When a sheet of KC2N5H4O6 [P1] (2 layers) is calculated with SevenNet-l3i5+D3(BJ) (machine-learned potential), the cleavage energy E_cl is 0.49 J/m^2.